{"compound": "amorphous InGaO_x (In/Ga = 2/1)", "system": "O atom (of a hydroxyl; neighbours Ga at 1.93 Å (which has 5 O), In at 2.21 Å (6 O), Ga at 2.34 Å (5 O); H at 0.983 Å; 0.98 Å from the defect) at interstitial H (charge +1; as a hydroxyl; nearest metals Ga at 2.4 Å, In at 2.6 Å, Ga at 2.8 Å, Ga at 2.9 Å and In at 3.0 Å)", "method": "LAK on r2SCAN geometries", "remark": "such values missed their lab check; a learned potential made the glass; the sign means little, as η is near 1", "C_Q (e²qQ/h) of ¹⁷O [MHz]": -5.48, "η_Q": 0.89}
{"compound": "zinc-blende GaSb", "space_group": "F-43m", "system": "interstitial H, charge +1, no free-carrier scattering, 1e20 defects/cm³", "method": "PBEsol (partly with r2SCAN force constants) + T-matrix and Boltzmann transport", "remark": "the same calculation in r2SCAN missed its lab check on dopants that give free carriers; the defect's scattering is probably a little low; the host's gap nearly or wholly closes in this functional; rough, as an atom is too loosely held to be harmonic", "mean phonon scattering rate at 0.5 THz due solely to defect-induced IFC changes [ns⁻¹]": 0.092, "mean phonon scattering rate at 1 THz due solely to defect-induced IFC changes [ns⁻¹]": 7.4, "mean phonon scattering rate at 1.5 THz due solely to defect-induced IFC changes [ns⁻¹]": 39, "mean phonon scattering rate at 2 THz due solely to defect-induced IFC changes [ns⁻¹]": 21, "mean phonon scattering rate at 3 THz due solely to defect-induced IFC changes [ns⁻¹]": 3.1}
{"compound": "Sn substituting for one Ti atom at a depth of 0.8 Å in Si/Ti-terminated TiSi(210)", "system": "axes b < c < a, Sn relaxes off the site", "method": "RPBE on rescaled rev-vdW-DF2 geometries", "remark": "the same calculation in rev-vdW-DF2 missed its lab check on pure metals", "substitutional defect formation energy with chemical potentials from solid α-Sn and solid Ti [eV]": 2.23, "solute segregation energy (zero at the corresponding site 5.1 Å deep, negative where this site is more stable) [eV]": -2.31}
{"compound": "an adlayer of C2H5 on Al-terminated D023-ZrAl3(110)", "system": "1.47 nm² cell", "method": "rev-vdW-DF2", "remark": "the surface itself rearranges", "surface work function at 8.2 adsorbates/nm² [eV]": 4.31, "average Bader charge per adsorbate at a coverage of 8.2 nm⁻² [e]": -0.70}
{"compound": "Sb substituting for Si at the coincidence interface of C54 TiSi2(001) with Ti-terminated TiN(111)", "system": "one solute atom per 1.38 nm², matched at 7:19 surface cells, rotated by 4.2°, TiN strained by -3.1% and -3.6%, with a the shortest axis and c the longest", "method": "r²SCAN", "remark": "this method missed its lab check; an idealized interface, with no sites tried inside the TiN; may not be fully relaxed; the host has moments that may be an artifact; the interface was relaxed in a higher electronic state; the conductor would break within itself first", "Δ(2γ_int) per solute atom in the Rice-Wang model, solute on the TiN fracture surface (negative = embrittling) [eV]": -2.03, "change in interfacial work of separation ΔW_sep per area, solute on the TiN side after fracture [J m-2]": -0.24}
{"compound": "interstitial O near the interface of Al2O3 on GaN(0001)", "system": "0.1 Å into the amorphous Al2O3 from interface 2, the N face, (000-1), of GaN against Al2O3, bonded to 3 Al at charge 0, bonded to 3 Al at charge -2", "method": "TASK", "remark": "one site in one model; a metastable level in HSE06; includes a wider rearrangement of the stack; the defect moves or rebonds away from this site; not converged with the cell's size; its depth differs with its charge; the same calculation in HSE06 missed its lab check", "defect transition level (0/-1) above E_V of GaN [eV]": 1.00, "defect transition level (-1/-2) above E_V of GaN [eV]": 0.58}
{"compound": "splitting of surface-bound MoOCl4 into adsorbed MoOCl3 and one chlorine adatom on the silicon-terminated (110) face of Mo3Si precovered with 17.7 molybdenum atoms per square nanometer", "system": "1.35 nm² surface supercell", "method": "harmonic transition-state theory on rev-vdW-DF2", "remark": "this method missed its lab check on clean surfaces' barriers; may be too fast, as any rise to the separated fragments isn't counted", "log10 of the reactive sticking coefficient at 300 °C": 0.0}
{"compound": "clean Nb(110) surface after uptake of 4.3 I atoms/nm²", "system": "surface unit cell of 0.92 nm²", "method": "r2SCAN+rVV10", "remark": "this method missed its lab check on level shifts", "E_vac − E_F [eV]": 3.81, "work-function difference, modified minus unmodified surface [eV]": -0.89}
{"compound": "gaseous AlH2(NH3)", "system": "name: amminedihydridoaluminium", "method": "binary-encounter-Bethe (BEB) theory on Hartree-Fock orbitals with an ωB97M-V threshold", "remark": "this method missed its lab check", "σ_max (total electron-impact ionization) [Å²]": 7.96}
{"compound": "CTa", "space_group": "Fm-3m, #225", "system": "freestanding (100) thin film (t = 0.22 nm), 1 atom thick, at 300 K, current in the [011] direction", "method": "r²SCAN", "remark": "not checked against measurements; magnetic here, unlike the bulk, perhaps spuriously", "G_ball/W (ΔE_F = -0.2 eV) [G₀/nm]": 1.42, "G_ball/W (ΔE_F = -0.1 eV) [G₀/nm]": 1.34, "G_ball/W (ΔE_F = +0.1 eV) [G₀/nm]": 0.951, "G_ball/W (ΔE_F = +0.2 eV) [G₀/nm]": 0.844}
{"compound": "Sc-substituted anatase TiO2 with 2 Sc on the Ti sublattice and 1 vacancy on the O sublattice per 24 f.u.", "system": "stress-free orthorhombic cell (Pmm2), most stable ordering examined", "method": "r2SCAN+rVV10", "remark": "not checked against measurements", "shortest lattice parameter [Å]": 3.782, "length of the intermediate cell axis [Å]": 3.786, "largest lattice constant [Å]": 9.659, "volume per formula unit [Å^3]": 34.57, "max. displacement from ideal site [Å]": 0.44}
{"compound": "SiO2(101) (α-cristobalite, 4.9 single silanols/nm²)", "system": "band of the rock of CH3 bonded to N (mixed with the bend of NH bonded to Hf and N; the lower in wavenumber of 2 such; one mode per cell) at the reacting site after the step O-HfCl3* + Me2NNH2 → O-HfCl2(NHNMe2)* + HCl (earlier: HfCl4 binds at O-H and loses Cl as HCl), 1.6 nm² supercell", "method": "r2SCAN+rVV10", "remark": "such values missed their lab check in r2SCAN+rVV10; the product may have lower forms", "vibrational frequency in the harmonic approximation [cm^-1]": 1149}
{"compound": "splitting of surface-bound TaBr5 into adsorbed TaBr4 and one bromine adatom on the silicon-terminated (10-12) face of TaSi2 precovered with 7.9 chlorine atoms per square nanometer", "system": "1.53 nm² surface supercell", "method": "r2SCAN+rVV10//rev-vdW-DF2", "remark": "the same calculation in rev-vdW-DF2 missed its lab check on clean surfaces' barriers; the surface itself rearranges; counts from the reactant's rearranged layer; the top may be too high, as its layer is in a higher form than the reactant's; may include a further rebuilding of the surface", "E_TS − E(gas-phase reactant) [eV]": 0.75}
{"compound": "bare β-Ga2O3(010)", "system": "surface Ga atom (bonded to 4 O; 0.3 Å below the adsorbate-free surface's top heavy atom) beside intact adsorbed hexafluoroacetylacetone (enol), coverage 0.73 per nm²", "method": "r2SCAN ΔSCF on r2SCAN+rVV10 geometries", "remark": "its lab check passed, but had no case like this; the surface is metastable, as it has a lower form; its calibration, in a metal, may not carry over; at best metastable, as a reacted form is lower; a bond of the surface opens", "binding energy E_b of the gallium 2p3/2 level with respect to the vacuum level of the surface without adsorbates (calibrated to one measured line) [eV]": 1123.54}
{"compound": "gas-phase reaction Sc(OH)Br2 + H2O → Sc(OH)2Br + HBr", "method": "ωB97M-V//ωB97X-D3(BJ)", "remark": "this method missed its lab check on transition metals' reaction enthalpies", "enthalpy change from reactants to products at 298 K [kJ/mol]": 33.2, "Gibbs free energy change for the reaction at 100 °C and 1 bar [kJ/mol]": 31.8, "Gibbs free energy change for the reaction at 200 °C and 1 bar [kJ/mol]": 30.9, "Gibbs free energy change for the reaction at 300 °C and 1 bar [kJ/mol]": 29.8, "Gibbs free energy change for the reaction at 400 °C and 1 bar [kJ/mol]": 28.5}
{"compound": "monoclinic O2Zr", "space_group": "P2_1/c, #14", "system": "platinum atom occupying a zirconium lattice site (PtZr), charge -1, spin 1/2, about C1 symmetry, nucleus: O with 2 Zr at 1.99 to 2.07 Å and 1 Pt at 2.28 Å, 2.28 Å from the atom with the most spin", "method": "HSE", "remark": "this charge is never the stable one", "principal component of A(¹⁷O) with the smallest absolute value [MHz]": -92.7, "oxygen-17 hyperfine interaction tensor eigenvalue with the middle absolute value [MHz]": -93.5, "¹⁷O principal hyperfine coupling constant (largest in magnitude) [MHz]": -148, "A_iso^core(¹⁷O) [MHz]": 14.4}